| Formula | Symmetry | Theory | Bulk modulus [GPa] |
|---|---|---|---|
| orthorhombic Cd2Zn3S4Se | Imm2, no. 44 | Stillinger-Weber (force field) | 73 |